Simulation summary

Q: What does PBEsol give for a substitutional Zn impurity at the As site in As1 Co1 Sc2 in Amm2 (sublattice concentration 1/6)?
A: The density of states within about 0.4 eV of the Fermi level is 0.697 states/eV per atom.

Q: What does SevenNet-l3i5 (machine-learned potential) give for Ga1 Hf2 Mn3 in P63/mmc?
A: The shear modulus (Hill average) is 30.24 GPa, the Young's modulus (Hill average) is 85.28 GPa, the elastic constant C11 is 214.6 GPa, the elastic constant C12 is 112.8 GPa, the elastic constant C13 is 138.8 GPa and the elastic constant C33 is 215.4 GPa.

Q: What does SevenNet-0 (machine-learned potential) give for the (11-20) surface of YTlSSe in P63mc (6.0 Å film)?
A: The surface energy is 0.55 J/m2.

Task: estimate the HSE06 result for La2 O1 in P4/mmm.
Answer: density of states within about 0.2 eV of the Fermi level 0.798 states/eV per atom and mean Fermi velocity 4.711 10⁵ m/s

Task: estimate the PBEsol result for the Au1 Zr8 (001) surface in I4/mmm (4.2 Å slab).
Answer: work function 3.75 eV

Task: estimate the LDA result for the Co3 Ni1 (100) surface in Pmmn (4.0 Å slab).
Answer: density of states within about 0.2 eV of the Fermi level 0.965 states/eV per atom, spin polarisation near the Fermi level -66.91 % and largest spin moment on one atom 1.801 μB

Task: estimate the r2SCAN+SOC result for a substitutional Y impurity at the Sr site in Bi2 Mg2 Sr1 in P-1 (sublattice concentration 1/5) (remark: doubtful: it includes the strain energy of another functional's geometry).
Answer: substitution energy 1.76 eV

Q: What does r2SCAN give for ordered CdS0.75Te0.25 in Cm (remark: doubtful)?
A: The hole mass (harmonic mean over directions) is 0.345 m_e.

Task: estimate the HSE03 result for a 2D sheet of Mo1 Se4 Ti1 in C2/m (1L).
Answer: work function 5.86 eV

Task: estimate the HSE06 result for Sn substituting for Sb (next to 3 Hf and 2 Mo) in HfMoSb4 in Cm (1 in 32).
Answer: computed gap between filled and empty levels 0.000 eV

Q: What does SG4 give for Sr2N2F in C2/c?
A: The density of states within about 0.2 eV of the Fermi level is 0.338 states/eV per atom.

Q: What does HSE06 give for a neutral missing Ti atom (6-fold site) in Al2 C3 Nb2 Ti3 in R-3m (40-atom supercell)?
A: The density of states within about 0.4 eV of the Fermi level is 0.245 states/eV per atom.

Task: estimate the MS-B86bl result for a substitutional Bi impurity at the Si site in Mg2 Si1 Te4 in I-42m (sublattice concentration 1/8) (remark: doubtful: it includes the strain energy of another functional's geometry).
Answer: substitution energy 0.91 eV

Q: What does SevenNet-0 (machine-learned potential) give for Cu1 F1 Se1 Sr1 in P4/nmm?
A: The formation energy is -2.03 eV/atom.

Q: What does r2SCAN give for ZnInNO in Pmc21?
A: The lattice constant a is 3.456 Å, the lattice constant b is 5.817 Å, the lattice constant c is 5.468 Å, the density is 6.351 g/cm³, the mean distance to the nearest neighbour is 2.035 Å and the mean distance from N to its 4 nearest neighbours is 2.055 Å.

Q: What does LDA give for a substitutional Sc impurity at the Mg site in wolframite-type MgMoO4 (sublattice concentration 1/4) (remark: doubtful: it includes the strain energy of another functional's geometry)?
A: The substitution energy is -1.93 eV.